Computed values

Ag3Pt (I4/mmm) / DFT-r2SCAN / resistivity at 300 K: 2.6 μΩ cm
AgAl3Y4 (Pmmm) / DFT-r2SCAN / resistivity at 300 K: 56.9 μΩ cm